Calculated properties

Q: What does DD-PBE0 on HSE06 geometries give for the complex formed by Sn on a lattice site and interstitial Cu in diamond cubic elemental silicon (charge 0, spin 1/2, about C2v symmetry, nucleus: Si with 4 Si at 2.35 to 2.36 Å, 4.8 Å from the atom with the most spin, mean of 2 alike) (remark: probably depends on the cell's size; the isotropic part lacks core polarization)?
A: The isotropic ²⁹Si hyperfine parameter A_iso is -72.7 MHz and the ²⁹Si anisotropic hyperfine parameter b (with A∥ = a + 2b) is -2.48 MHz.

Task: estimate the HSE result for the complex formed by an Al atom occupying a Si lattice site and a Sc atom occupying a Si lattice site in 4H-carborundum (4H polytype, charge -1, spin 1/2, on the hexagonal site of Si and the quasi-cubic site of Si, about Cs symmetry, nucleus: Si with 4 C at 1.87 to 1.89 Å, 4.5 Å from the atom with the most spin, mean of 2 alike) (remark: the isotropic part lacks core polarization).
Answer: isotropic ²⁹Si hyperfine parameter A_iso -7.13 MHz and ²⁹Si anisotropic hyperfine parameter b (with A∥ = a + 2b) -2.09 MHz